First-principles data

| compound | case | theory | remark | ¹⁷O quadrupole coupling C_Q (eQV_zz/h) [MHz] | electric field gradient asymmetry parameter |
|---|---|---|---|---|---|
| amorphous InGaZnO$_4$ quenched at 3 K/ps | O atom (neighbours Ga at 1.85 Å (which has 4 O), Ga at 1.90 Å (4 O), In at 2.08 Å (5 O); 2.53 Å from the defect) at an O vacancy holding one H (charge +1; as H on metal; the missing O was bonded to 1 In and 2 Ga; nearest metals Ga at 1.5 Å, Ga at 2.0 Å, In at 2.5 Å, In at 3.2 Å and Ga at 3.6 Å) | r²SCAN | such values missed their lab check; a learned potential made the glass; includes a lasting rearrangement of the glass | 6.28 | 0.76 |